Sn₃Ga₃Au₂CuZr₃ (No. 2) was studied in DFT-PBEsol, where its N(E) within ~0.4 eV of EF equals 0.406 states/eV per atom, its G_VRH equals 44.30 GPa, its Young's modulus (Voigt–Reuss–Hill average) equals 118.1 GPa, its maximum phonon frequency at Γ (simulation cell) equals 227.0 1/cm, its excess enthalpy over a mechanical mixture of Pmmm ZrAuGaSn and Pmmm ZrCuGaSn equals 4.162 meV/atom and its Poisson's ratio (Hill) equals 0.333.
CoMo₂Nb₃ (No. 123) was studied in vdW-DF-cx, where its N(E) within ~0.4 eV of EF equals 0.932 states/eV per atom.
Y6Cu2AlIn3 (I4mm) was studied in DFT (LDA), where its N(E) within ~0.4 eV of EF equals 0.729 states/eV per atom.
Within r²SCAN+rVV10, 1T-VS2 (P-3m1) is found to have a N(E) within ~0.4 eV of EF of 0.536 states/eV per atom, a spin polarization P close to the Fermi level of 71.48 % and a highest spin magnetic moment among all atomic sites of 1.105 μ_B.
Within revTPSS, W₄La₂SiGe₃C₂ (No. 107) (+1.6% uniaxial strain along [110], other dimensions held) is found to have a N(E) within ~0.4 eV of EF of 0.454 states/eV per atom.
Within DFT-HSE06, Rh₂Zr₂ZnMg (No. 74) is found to have a N(E) within ~0.4 eV of EF of 0.453 states/eV per atom and an excess enthalpy over a mechanical mixture of P4/nmm MgZrRh and P4/nmm ZnZrRh of 1.452 meV/atom.
NbZrGe₂O₈ (No. 71) (at 5 GPa) was studied in DFT-HSE06, where its N(E) within ~0.4 eV of EF equals 0.109 states/eV per atom.
Experiment gives unstrained MnN (θ, tetragonally distorted rocksalt, I4/mmm) an ordered moment of 3.3 μB (for Mn, 298 K, neutron powder diffraction). theta-MnN (No. 139) (-1.5% uniaxial strain along [110]) was studied in DFT-PBEsol, where its N(E) within ~0.4 eV of EF equals 0.559 states/eV per atom, its maximum phonon frequency at Γ (simulation cell) equals 500.2 1/cm, its highest spin magnetic moment among all atomic sites equals 2.739 μ_B, its strain energy per atom equals 2.383 meV/atom and its uniaxial stress (+ tensile, − compressive) equals -6.297 GPa.
V₂H (No. 141) was studied in DFT-r2SCAN, where its N(E) within ~0.4 eV of EF equals 0.685 states/eV per atom.
GaLa₃O (No. 221) was studied in DFT (LDA), where its N(E) within ~0.4 eV of EF equals 0.582 states/eV per atom.
Ni₂Ta₃ (No. 139) was studied in optB86b-vdW, where its N(E) within ~0.4 eV of EF equals 0.795 states/eV per atom.
Within DFT-PBEsol, NiCoY₂Se₆ (No. 148) is found to have a N(E) within ~0.4 eV of EF of 0.545 states/eV per atom, a G_VRH of 30.67 GPa, a Young's modulus (Voigt–Reuss–Hill average) of 83.12 GPa, an elastic constant C11 of 171.7 GPa, an elastic constant C12 of 87.77 GPa and an elastic constant C13 of 71.15 GPa.